{"formula": "Ge2PBr", "case": "sheet", "xc": "r2SCAN", "CBM depth below vacuum [eV]": 4.31}
{"formula": "HgMg₂STe₃Zn", "sg": "Pmm2", "case": "+1% equibiaxial strain in (001), other strain components zero", "xc": "r2SCAN", "CBM effective mass [m0]": 0.14}
{"formula": "K2NiF4-type O₄RuSr₂", "case": "+2.25% shear deformation between [100] and [001]", "xc": "PBE", "average nearest-neighbor distance ⟨dNN⟩ [Å]": 2.132, "minimum first-shell coordination distance d_min of Ru [Å]": 1.942, "first-shell Ru bond distance (max.) [Å]": 2.096}
{"formula": "MgO₂Zn", "sg": "P3m1", "case": "+1.5% (0001) biaxial strain", "xc": "vdW-DF-C09", "calculated band gap [eV]": 1.84, "expt.": "Mg0.5Zn0.5O (alloy): band gap = 4.5 eV (film)"}